{"formula": "monoclinic HfO2", "sg": "P21/c", "case": "P on O's site, on the O site with 3 Hf neighbours at a mean 2.08 Å, net spin 1 μB at charge +6 and 0 μB at charge +5, in a metastable form at charge +5", "xc": "hybrid DFT (HSE06)", "remark": "it has rearranged away from the named sites; one charge is never the lowest (negative U); an unsure charge correction; such values missed their lab check", "ΔE_rel at q = +6, initial geometry q = +5 [eV]": 2.11, "ΔE_rel at q = +5, initial geometry q = +6 [eV]": 2.22}